DFT results

1. Hf4CdC2As (P-6m2): vdW-DF3-opt2 density of states N(E) averaged over approximately E_F ± 0.2 eV 0.516 states/eV per atom